We ran PBE on CaSrSn2O6 (space group Pmm2) and found that its minimum optical phonon frequency ω_min at the Γ point (imaginary modes negative) is 58.07 cm-1.

We ran PBEsol on Cd4HgS5 (space group Imm2, no. 44) (+3% (001) biaxial strain) and found that its minimum optical phonon frequency ω_min at the Γ point (imaginary modes negative) is 31.92 cm-1.

We ran PBEsol on InLiO (space group P-42m, no. 111) and found that its minimum optical phonon frequency ω_min at the Γ point (imaginary modes negative) is -185.9 cm-1.

We ran PBE on Mg5ZnO6 (space group P2/m, no. 10) (shear strain of +1.5% between the [001] and [100] directions) and found that its minimum optical phonon frequency ω_min at the Γ point (imaginary modes negative) is 141.6 cm-1, its mean high-frequency relative permittivity is 3.454 and its mean long-wavelength refractive index is 1.859.

We ran WC on BaSnTi2O6 (space group Amm2, no. 38) and found that its minimum optical phonon frequency ω_min at the Γ point (imaginary modes negative) is 68.60 cm-1.

When SrAlSn (space group P6_3/mmc, no. 194) is calculated with r²SCAN, the minimum optical phonon frequency ω_min at the Γ point (imaginary modes negative) is 41.37 cm-1.

When Cu3PS3 (space group R3c) is calculated with PET-OMat-S (machine-learned potential), the minimum optical phonon frequency ω_min at the Γ point (imaginary modes negative) is 22.38 cm-1.

We ran r²SCAN on D022 vanadium trialuminide (space group I4/mmm, no. 139) and found that its minimum optical phonon frequency ω_min at the Γ point (imaginary modes negative) is 228.8 cm-1.

We ran GFN1-xTB (tight binding) on Al3PAs2 (space group P3m1, no. 156) and found that its minimum optical phonon frequency ω_min at the Γ point (imaginary modes negative) is 45.72 cm-1.

When GeSn2N4 (space group I-42d, no. 122) (at 16 gigapascals) is calculated with PBE, the minimum optical phonon frequency ω_min at the Γ point (imaginary modes negative) is 87.38 cm-1.

We ran PET-MAD-S 1.6 (machine-learned potential) on galena (lead monosulfide) (shear strain of +1.2% between the [001] and [110] directions) and found that its minimum optical phonon frequency ω_min at the Γ point (imaginary modes negative) is 70.55 cm-1.

We ran PBE on Cd2HgS2Se (space group P3m1, no. 156) ((0001) biaxial strain, ε_∥ = +1.6%, ε_⊥ = 0) and found that its minimum optical phonon frequency ω_min at the Γ point (imaginary modes negative) is 27.55 cm-1.

We ran PBEsol on chalcopyrite zinc silicon diarsenide and found that its minimum optical phonon frequency ω_min at the Γ point (imaginary modes negative) is 71.77 cm-1.

We ran PET-OMAD-S (machine-learned potential) on Hf3Ti3C4 (space group P3m1, no. 156) and found that its minimum optical phonon frequency ω_min at the Γ point (imaginary modes negative) is -35.68 cm-1.

We ran GFN1-xTB (tight binding) on NbWMo2S8 (space group Imm2, no. 44) (remark: doubtful: it relaxed to a cell whose proportions differ from the given one's by over 8%) and found that its minimum optical phonon frequency ω_min at the Γ point (imaginary modes negative) is 19.67 cm-1.

When Al4NP2As (space group R3m, no. 160) is calculated with PBE, the minimum optical phonon frequency ω_min at the Γ point (imaginary modes negative) is 70.38 cm-1.

We ran EAM (force field) on WMo (space group Cmme) (-1% biaxial strain in the (010) plane) and found that its minimum optical phonon frequency ω_min at the Γ point (imaginary modes negative) is 104.2 cm-1.

When GaInSb2 (space group P3m1, no. 156) is calculated with RPBE, the minimum optical phonon frequency ω_min at the Γ point (imaginary modes negative) is 35.24 cm-1.

We ran PBE on BaMg2Bi2 (space group P-3m1, no. 164) ((0001) biaxial strain, ε_∥ = +3%, ε_⊥ = 0) and found that its minimum optical phonon frequency ω_min at the Γ point (imaginary modes negative) is 45.76 cm-1.

When Zr5VN6 (space group C2/m, no. 12) is calculated with MACE-MPA-0 (machine-learned potential), the minimum optical phonon frequency ω_min at the Γ point (imaginary modes negative) is 83.93 cm-1.

We ran MACE-MPA-0 (machine-learned potential) on an atomically thin sheet of CdGeCl6 and found that its minimum optical phonon frequency ω_min at the Γ point (imaginary modes negative) is 50.13 cm-1.

We ran SevenNet-0 (machine-learned potential) on CuBaF3 (space group Pm-3m, no. 221) and found that its minimum optical phonon frequency ω_min at the Γ point (imaginary modes negative) is -36.17 cm-1.

When CsCl-type LaHg (+3% (001) biaxial strain) is calculated with CHGNet 0.3.0 (machine-learned potential), the minimum optical phonon frequency ω_min at the Γ point (imaginary modes negative) is 55.57 cm-1.

When InAlSb2 (space group P-4m2, no. 115) ((001) biaxial strain, ε_∥ = -2.25%, ε_⊥ = 0) is calculated with PET-MAD-S 1.6 (machine-learned potential), the minimum optical phonon frequency ω_min at the Γ point (imaginary modes negative) is 39.97 cm-1.